DFT results

| Compound | Symmetry | System | Theory | Remark | Formation energy [eV per atom] |
|---|---|---|---|---|---|
| CaZrSb₂ | R3̄m | - | DFT (PBE) | - | -0.81 |
| ZnHfO₃ | R3c | - | DFT (PBE) | doubtful: it includes the strain energy of another functional's geometry | -2.67 |
| Co₂Ni₃Si₁₀ | Immm | - | r2SCAN meta-GGA | - | -0.42 |
| CsInNb₂O₇ | P4/mmm | - | MACE-MPA-0 (machine-learned potential) | - | -2.24 |
| BiSbSeTe2 | P2/m | - | PBE+D3(BJ) | - | -0.25 |
| KCuHgI₄ | P222 | - | DFT (PBE) | - | -0.71 |
| GeSiO4 | Cmmm | - | revPBE | - | -1.85 |
| Sn₂Hf₄C₃Ge₃ | P3m1 | - | DFT-LDA | - | 0.31 |
| VAlO₃ | R3c | spins ferromagnetic | DFT (PBE) | - | -2.56 |
| CoNi2Pd2 | R3m | - | r2SCAN meta-GGA | doubtful: it includes the strain energy of another functional's geometry | 0.08 |
| NdIr3B2 | P6/mmm | - | MACE-MPA-0 (machine-learned potential) | - | -0.64 |
| Ni₆MoSi₆ | P6/mmm | - | MACE-MPA-0 (machine-learned potential) | - | -0.47 |